Calculated properties

I4/mmm Ba2ZrS4(001) on C2/c BiVO4(010) was studied in r²SCAN+rVV10, where its work of separation equals 0.992 J/m², its shortest distance across equals 2.71 Å and its interface dipole equals -1.72 eV.

P4/nmm BaHI(001) on P63/mmc WSe2(0001) was studied in r²SCAN+rVV10 with HSE06 band edges, where its valence offset (film less substrate) equals -0.975 eV and its conduction offset (film less substrate) equals 1.10 eV.

Within a dielectric-dependent hybrid+SOC, the β-AlxIn1−xGaO3 (x = 0.75)/β-Ga2O3 heterojunction on β-Al0.75Ga1.25O3(001) (remark: this method failed a lab check: barrier for holes) is found to have a hole barrier from the first layer into the second of 0.0102 eV.

Within r²SCAN+rVV10, P6/mmm NdGa2(10-11) on F-43m CdS(110) (remark: this method failed a lab check: work of separation) is found to have a work of separation of 1.36 J/m².

Within r²SCAN+rVV10 with HSE06 band edges, an orthorhombic Bi2S3(100)/cubic ZrOS(110) heterostructure is found to have a valence offset (film less substrate) of 0.393 eV and a conduction offset (film less substrate) of -1.46 eV.

Within r²SCAN+rVV10, a film of cubic Hg3S2Cl2(100) on chalcopyrite-type CuPN2(101) is found to have a work of separation of 1.18 J/m², a shortest distance across of 2.21 Å and an interface dipole of 0.594 eV.

Within r²SCAN+rVV10, a film of cubic TaN(100) on rhombohedral RbHoS2(10-14) (remark: this method failed a lab check: work of separation) is found to have a work of separation of 0.783 J/m².

Within r²SCAN+rVV10, a film of cubic Nb3Al2C(110) on face-centered cubic Au(110) is found to have a work of separation of 3.79 J/m², a shortest distance across of 2.50 Å and a contact potential of -1.22 eV.

an orthorhombic PdS2(001)/cubic Si(100) heterostructure was studied in r²SCAN+rVV10 with HSE06 band edges, where its valence offset (film less substrate) equals -0.193 eV and its conduction offset (film less substrate) equals -0.403 eV.

Within r²SCAN+rVV10 with HSE06 band edges, a M'-type GdTaO4(010)/cubic KCl(110) heterostructure (remark: 4f levels left out) is found to have a valence offset (film less substrate) of -0.0434 eV and a conduction offset (film less substrate) of -1.03 eV.

a film of trigonal La2O3(01-11) on monoclinic TaON(100) was studied in r²SCAN+rVV10, where its work of separation equals 1.85 J/m², its shortest distance across equals 1.86 Å and its interface dipole equals -2.09 eV.

a film of rhombohedral Pt3Te4(0001) on tetragonal ZrH2(112) was studied in r²SCAN+rVV10, where its work of separation equals 1.49 J/m², its shortest distance across equals 2.88 Å and its contact potential equals 1.56 eV.

Within r²SCAN+rVV10, a two-layer KF(H2O)2 slab (remark: this method failed a lab check: normal stiffness) is found to have a normal stiffness of 104 GPa/nm.

Within r²SCAN+rVV10, P42/mnm MgF2(100) on Fm-3m PbS(100) is found to have a work of separation of 0.261 J/m², a shortest distance across of 3.06 Å and an interface dipole of 0.0845 eV.

Within r²SCAN+rVV10, a film of hexagonal Hf(0001) on cubic MgSe2(100) is found to have a shortest distance across of 2.57 Å and an interface dipole of 0.808 eV.

a film of trigonal GaPO4(10-12) on trigonal SiO2(10-11), lattice match 2 was studied in r²SCAN+rVV10, where its shortest distance across equals 1.65 Å.